crystal; symmetry; system; method; remark; shortest Si-Si distance (among the unstrained crystal's neighbours, at the highest stress) [Å]; longest Si-Si distance (among the unstrained crystal's neighbours, at the highest stress) [Å]; shortest Co-Si distance (among the unstrained crystal's neighbours, at the highest stress) [Å]; longest Co-Si distance (among the unstrained crystal's neighbours, at the highest stress) [Å]
CoSi2; Fm-3m, #225; CaF2-type, under pure shear stress on (111) along [1-10]; r²SCAN; past the first instability in r2SCAN; 2.35; 3.63; 2.29; 2.50